Computed values

## amorphous SiO2 with a surface OH density of 4.1 nm⁻², etch step (*O)2SiF2 + HCl(g) + NH3(g) → (*O)SiClF2 + *OH + NH3(g) (HCl breaking the Si-O back bond, with NH3 as the proton's relay; once the site has reacted with 1 HF), fourfold-coordinated Si, initially 1.57/1.58 Å from its F neighbors and 1.60/1.61 Å from its O neighbors, 1.61 Å bond dissociates, 1.45 nm² simulation cell
rev-vdW-DF2//r2SCAN+rVV10 results
remark: r2SCAN+rVV10 missed its lab check on barriers; a higher saddle may lie on the way; a proton is already shared or passed in the adsorbed state; one patch of a glass that a learned potential made; one site of one small amorphous model; the saddle covers only a later part of the step; the surface is metastable, as it has a lower form
E_act (adsorbed reactants → TS): 1.35 eV
overall energy barrier (largest increase from any state to a subsequent one, including desorption): 1.93 eV